Simulation summary

DFT (PBEsol) gives ordered K0.5Rb0.5H (P4/mmm) a formation energy of -0.2 eV per atom.

PBE+D3 predicts that a 2D sheet of Bi2SeTe2 (strained +0.75% along both in-plane axes) has an ionization potential of 5.4 eV.

DFT (PBEsol) predicts that HfOS (P213) has a lowest optical phonon at the zone centre (negative if imaginary) of 104.0 cm⁻¹.

PBE+D3(BJ) gives SSe3TaW (P3m1) (+1.5% biaxial strain parallel to (0001), zero out-of-plane strain) a mean distance to the nearest neighbour of 2.535 Å, a shortest distance from W to its first shell of neighbours of 2.447 Å and a longest distance from W to its first shell of neighbours of 2.563 Å.